Formula & System & Method & Remark & Result \\
\hline
vacancy-compensated La-doped Pca2₁ HfO2, La on 6.25% of cation sites and vacancies on 1.56% of O sites & (001) film, +2% biaxial strain, one Hf30La2O63 SQS & r2SCAN+rVV10 & not checked against measurements & orientationally averaged static dielectric constant, clamped cell 24.5; out-of-plane static dielectric constant at fixed strain 25.1; average ion-clamped dielectric constant ε∞ 4.69; κ along the long axis a (static, fixed strain) 21.3; low-frequency dielectric constant along [010], clamped cell 27.0; static dielectric constant parallel to the polarization axis c at constant strain 25.1 \\
Si(111) surface capped with one H per outermost atom and then modified by adding HF at an areal density of 2.6 nm⁻² & recoil ejection of SiF3 from the surface, whole SiF3 group kicked along the outward surface normal, 1 Si–Si bond to the surface, group's Si atom 0.65 Å below the topmost atom, 1.15 nm² cell, 0 K & r2SCAN molecular dynamics & this method missed its lab check on differences between elements' cohesive energies; the threshold for a recoil of one of its atoms alone could be quite different & recoil energy threshold 5.32 eV; threshold recoil energy as a multiple of the removal energy without relaxation 1.64 \\